DFT results

* magnesium aluminum oxide spinel in Fd-3m, uniaxially strained by +2.4% along [111], zero transverse strain: rigid-ion Morse (force field) energy relative to the unstrained cell 6.131 meV/atom, uniaxial stress, positive in tension 8.606 GPa